According to r2SCAN on r2SCAN+rVV10 geometries, a C atom (in C2H6N; bonded to 3 H and N; one of 2 alike) of the adsorbed product of the step ZrCp(NMe2)3 → Zr(C5H5)(NMe2)2* + NMe2* on clean TiN(100) surface (θ = 0.86 nm⁻²) (remark: the program warned about the relaxation's electronic state; the product may have lower forms; the hole is probably overscreened in this small cell) has a C Bader charge (core-hole state, incl. hole charge) of -0.75 e and a ΔN_Bader of the adsorbate (core-hole state minus ground state, overestimates charge transfer) of 0.61.
According to ωB97M-V/SMD//B3LYP-D4, the third transition state in the aqueous cleavage of the Si-P bond of SiF3-PH2 (a cluster model of phosphorus-doped silicon) by F⁻ (3 further explicit waters, etchant at 1 mol/L, associative path; at this point: Si-P breaks and 3 H transfers) has a WBI(Si–P_leaving) of 0.60, an IAO charge on the central Si atom of 1.82 e and a partial charge on the leaving phosphorus from intrinsic atomic orbital analysis of -0.24 e.
At the rev-vdW-DF2 level, the band of the symmetric Ru-O stretch of O bonded to three Ru (one mode per cell) at the reacting site after the step OMe* → O* + CH3* (earlier: OMe is adsorbed alone) on clean Ru(0001) surface (lateral cell size 1.0 nm²) (remark: not checked against measurements; the product may have lower forms) shows an IIR per cell (E ⊥ surface) of 3.1 km/mol.
At the rev-vdW-DF2 level, the reaction SiH3CH3* → CH3* + SiH3* on Si-terminated TaSi2(10-12) precovered with 7.9 CH3 per nm² (1.53 nm² cell) (remark: not checked against measurements; the surface itself rearranges; the layer rearranges into a lower form than its reference; an adsorbed state may be short-lived; the layer rearranges into a higher form than its reference, and a lower one may exist; the layer has a lower arrangement that the search missed) shows a reaction energy relative to isolated adsorbed species, without coadsorbate interactions of 0.22 eV.